{"compound": "niobium in place of an nickel atom in amorphous Ni₅₅W₄₅", "system": "mean value over the sites sampled", "method": "PBEsol on r2SCAN geometries", "remark": "the same calculation in r2SCAN missed its lab check; a learned potential made the glass; only 1 site gave a value; sites were chosen for an easy hop of the host's atom", "ΔQ relative to Ni self-diffusion (ΔE_m − E_b, vacancy mechanism, E_b > 0 for attraction) [eV]": -0.90}